Computed values

r2SCAN gives Ru-99 Mossbauer data on La₈Ru₂In in C2/m, #12 an EFG Vzz (Ru) of 6.83 ×10²¹ V/m².
r2SCAN+rVV10 predicts that Hg₃ZrO₂F₆ in P3̄m1, #164 has an EFG Vzz (Hg) of -50.1 ×10²¹ V/m², a quadrupole asymmetry parameter for mercury of 0.06, an abs(CQ) for Hg of 469 MHz, a highest NQR transition frequency for Hg of 234 MHz and a quadrupole asymmetry parameter for zirconium of 0.00.
r2SCAN+rVV10 predicts that SrHgSnS₄ in Ama2, #40 has an EFG Vzz (Hg) of -29.0 ×10²¹ V/m² and a quadrupole asymmetry parameter for mercury of 0.71.
r2SCAN predicts that Ba₃AuSi₂ in P2₁/c, #14 has an EFG Vzz (Au) of -49.0 ×10²¹ V/m², a quadrupole asymmetry parameter for gold of 0.46, an abs(CQ) for Au of 648 MHz and a highest NQR transition frequency for Au of 335 MHz.
r2SCAN gives Ti4AuSiN2 in P-6m2 an EFG Vzz (Au) of -31.3 ×10²¹ V/m², a quadrupole asymmetry parameter for gold of 0.00, an abs(CQ) for Au of 414 MHz and a highest NQR transition frequency for Au of 207 MHz.
r2SCAN predicts that La₃AuGe₂ in Pnma, #62 has an EFG Vzz (Au) of 37.7 ×10²¹ V/m², a quadrupole asymmetry parameter for gold of 0.11, an abs(CQ) for Au of 499 MHz and a highest NQR transition frequency for Au of 250 MHz.
r2SCAN predicts that Co₂Pt in Cmcm, #63 has an EFG Vzz (Pt) of 4.10 ×10²¹ V/m² and a quadrupole asymmetry parameter for platinum of 0.50.
r2SCAN+U predicts that HgCr₂(P₂O₇)₂ in P1̄, #2 has an EFG Vzz (Hg) of -40.7 ×10²¹ V/m², a quadrupole asymmetry parameter for mercury of 0.65, an abs(CQ) for Hg of 381 MHz and a highest NQR transition frequency for Hg of 203 MHz.